Calculated properties

We ran DFT (r2SCAN) on the 197Au Mössbauer spectrum of SrMgAu2 in R-3m and found that its quadrupole splitting (Au) is 1.94 mm/s, its field gradient Vzz (Au) is 18.3 ×10²¹ V/m² and its field gradient's asymmetry (Au) is 0.00.
We ran DFT (r2SCAN) on the 197Au Mössbauer resonance in tetragonal Y2AuGa7 in P4mm and found that its quadrupole splitting (Au) is -0.44 mm/s, its field gradient Vzz (Au) is -4.11 ×10²¹ V/m² and its field gradient's asymmetry (Au) is 0.00.
We ran DFT (r2SCAN) on the 193Ir Mössbauer resonance in hexagonal Hf3CoIrCuAl3 in P-6 and found that its quadrupole splitting (Ir) is 6.47 mm/s, its field gradient Vzz (Ir) is 42.0 ×10²¹ V/m² and its field gradient's asymmetry (Ir) is 0.00.
When the 197Au Mössbauer spectrum of AuZn in P213 is calculated with DFT (r2SCAN), the quadrupole splitting (Au) is -0.53 mm/s, the field gradient Vzz (Au) is -5.02 ×10²¹ V/m² and the field gradient's asymmetry (Au) is 0.00.